Calculated properties

## N on O's site with added H near the interface of amorphous SiO₂ on amorphous InGaZnO₄ (model 2), 3.5 Å into the amorphous InGaZnO4 from interface 2
HISS results
remark: one site in one model; shallow levels aren't counted; the passivant doesn't stay bonded at the defect; includes a wider rearrangement of the stack; a more oxidized form may be more stable; a charge that is stable in HSE06 wasn't tried in r2SCAN; its depth differs with its charge
stable charge state at the VBM of amorphous InGaZnO₄: 6 e
stable charge q with the Fermi energy at the amorphous InGaZnO₄ conduction-band edge: 0.00 e

## Mg replacing Ga near the interface of an amorphous HfO₂ layer on amorphous InGaZnO₄, 3.1 Å into the amorphous InGaZnO4 from interface 1
TASK results
remark: one site in one model; shallow levels aren't counted; includes a wider rearrangement of the stack
stable charge state at the VBM of amorphous InGaZnO₄: 1 e
stable charge q with the Fermi energy at the amorphous InGaZnO₄ conduction-band edge: -1 e